DFT results

crystal & case & theory & remark & adsorption energy E_ads (negative = exothermic) [eV] \\
\hline
GeH4 adsorbed on α-cristobalite SiO2(101) with 4.9 Si-CH3 per nm² & coverage 0.61 per nm², intact & r2SCAN+rVV10 & not checked against measurements & -0.17 \\